Calculated properties

compound; space group; case; functional; quadrupole coupling eQVzz/h of ²⁵Mg [MHz]; field-gradient asymmetry η; net spin on the atom (in its Voronoi cell) [electrons]; net s spin on the atom (in its PAW sphere) [electrons]; net p spin on the atom (in its PAW sphere) [electrons]; net d spin on the atom (in its PAW sphere) [electrons]
MgO; Fm-3m; N on O's site next to a vacancy of O, charge 0, spin 1/2, about C2v symmetry, nucleus: Mg with 5 O at 2.02 to 2.10 Å, 3.12 Å from the atom with the most spin, mean of 2 alike; HSE06; 6.17; 0.15; 0.125; 0.005; 0.007; 0.003